When an In atom (bonded to 6 O; to 5 O without the defect; 2.80 Å from the defect) at interstitial H (charge -1; as a hydroxyl; nearest metals Ga at 2.4 Å, Ga at 2.5 Å, Zn at 2.5 Å, Ga at 2.8 Å and In at 2.8 Å) in a-InGaZnO4 cooled at a rate of 3 × 10¹² K/s is calculated with r²SCAN (remark: not checked against measurements; a learned potential made the glass; the structure isn't a minimum in HSE06; metals trap two of the electrons, and in HSE06 such forms are almost never as stable as charge +1; includes a lasting rearrangement of the glass; without the cell's charged background, about 0.2 eV higher per unit of positive charge; with the core hole its sign may differ), the initial-state chemical shift of the In 1s binding energy from its mean in the defect-free film is -0.18 eV and the In 1s binding energy shift in the initial-state approximation, relative to the same atom without the defect is -0.45 eV.